Calculated properties

formula	symmetry	case	theory	remark	surface energy γ [J/m2]
(100) Nb8 Ni1 surface	I4/mmm, No. 139	4.8 Å film	HISS	doubtful: it includes the strain energy of another functional's geometry	2.76
(100) C2 Nb2 Zr1 surface	Immm, No. 71	4.8 Å film	DFT (r2SCAN)	-	3.24
Sc3NiC4	Immm	(100) surface, 8.5 Å film	MACE-MPA-0 (machine-learned potential)	-	2.03
(100) Ba1 P1 Pd1 surface	I4$_{1}$md, No. 109	6.6 Å film	DFT (r2SCAN)	-	0.94
(101) In1 Pd4 Y5 surface	P4/mmm, No. 123	3.4 Å film	PET-OMAD-S (machine-learned potential)	doubtful: this method may have relaxed the cell to another structure than the given one	1.28
(110) Co3 Si4 Zr2 surface	Cmce, No. 64	7.2 Å film	DFT (LDA)	doubtful: it includes the strain energy of another functional's geometry	2.60
(100) As1 Ge1 Sb1 Sr2 surface	P$\bar{1}$, No. 2	13.5 Å film	rMS-RPBEl	doubtful: it includes the strain energy of another functional's geometry	0.38
(110) Co1 Ga1 Sc2 surface	Fm$\bar{3}$m, No. 225	9.0 Å film	DFT (LDA)	not the ground state; doubtful: it includes the strain energy of another functional's geometry	1.41
(10$\bar{1}$1) Co2 Sb3 surface	R$\bar{3}$c, No. 167	5.2 Å film	r²SCAN+rVV10	-	1.26
(100) Ge2 Mg3 surface	P4$_{3}$2$_{1}$2, No. 96	10.6 Å film	TM	doubtful: it includes the strain energy of another functional's geometry	0.83
(11$\bar{2}$0) C1 Hf6 Sn1 surface	R$\bar{3}$, No. 148	12.7 Å film	MS0	doubtful: it includes the strain energy of another functional's geometry	1.99
(010) Ba1 Ga1 Zn1 surface	Pnma, No. 62	9.7 Å film	r²SCAN+D4+SOC	doubtful: it includes the strain energy of another functional's geometry	0.57
(101) Hf2 Rh3 Ti1 surface	P4/mmm, No. 123	8.8 Å film	optB88-vdW	doubtful: it includes the strain energy of another functional's geometry	2.29
(11$\bar{2}$0) Br1 Cl2 Cs3 surface	P$\bar{3}$m1, No. 164	12.4 Å film	HISS	doubtful: it includes the strain energy of another functional's geometry	0.19
(010) Mo3 Ta1 Ti1 surface	Fmm2, No. 42	4.5 Å film	DFT (r2SCAN)	-	2.62
(10$\bar{1}$1) As2 Hg1 surface	P$\bar{3}$m1, No. 164	8.4 Å film	DFT (LDA)	doubtful: it includes the strain energy of another functional's geometry	0.63
(110) Ag1 Ti1 Zr1 surface	I4mm, No. 107	8.7 Å film	DFT (r2SCAN)	-	1.89
SnGe4Se4Te	R3m	(11-20) surface, 8.0 Å film	HISS	doubtful: it includes the strain energy of another functional's geometry	0.18
(100) C1 N4 Sc5 surface	I4/m, No. 87	10.7 Å film	HISS	doubtful: it includes the strain energy of another functional's geometry	1.98
(100) B1 Ba1 F5 surface	Pmn2$_{1}$, No. 31	5.0 Å film	PBEsol+D3	doubtful: it includes the strain energy of another functional's geometry	0.39
orthorhombic Cu2GeSe3	Imm2	(010) surface, 11.7 Å film	DFT (LDA)	doubtful: it includes the strain energy of another functional's geometry	0.44
(11$\bar{2}$0) Bi1 Cs1 S1 Te1 surface	R3m, No. 160	8.7 Å film	PET-OMat-S (machine-learned potential)	-	0.13
(100) Ag1 Ba2 Sr1 surface	Pnma, No. 62	8.5 Å film	hybrid DFT (HSE06)	doubtful: it includes the strain energy of another functional's geometry	0.40
Ta2Co2Al	P4/mbm	(100) surface, 6.8 Å film	SevenNet-0 (machine-learned potential)	-	2.15
(10$\bar{1}$0) hexagonal ZrO surface	-	12.1 Å film	MACE-MPA-0 (machine-learned potential)	-	0.77
(110) Au2 Cu1 Ta1 surface	P4mm, No. 99	10.1 Å film	EAM (force field)	-	1.38
SrIr2CuGa4	R-3m	(11-20) surface, 8.5 Å film	hybrid DFT (HSE06)	doubtful: it includes the strain energy of another functional's geometry	1.04
(10$\bar{1}$0) Ir1 La1 surface	P6$_{3}$/mmc, No. 194	7.7 Å film	r²SCAN+SOC	-	0.97
(010) C1 N2 Na2 surface	C2/m, No. 12	4.9 Å film	DFT (r2SCAN)	-	0.35
(110) Bi1 Ga1 Se3 surface	P2$_{1}$/m, No. 11	13.9 Å film	hybrid DFT (HSE06)	-	0.17
(100) Cs2 O4 U1 surface	I4/mmm, No. 139	8.7 Å film	DFT (r2SCAN)	-	0.52
(100) C1 N1 Nb1 Ti1 surface	C2/m, No. 12	8.7 Å film	r²SCAN+rVV10	-	1.84